Q: What does r2SCAN give for zinc-blende AlAs (space group F-43m)?
A: The relative energy of the rock-salt structure is 367 meV per atom.